DFT results

compound  space group  method  result
HfMnCu4  F-43m  r2SCAN  sizes of spin moments (with spin-orbit coupling, Mn) 4.08 μB; net spin moment (with spin-orbit coupling) 4.12 μB per formula unit
SrPd3Ge2  Imma  r2SCAN  wavelength (dip in reflectance) 720 nm; reflectance (dip in reflectance) 44 %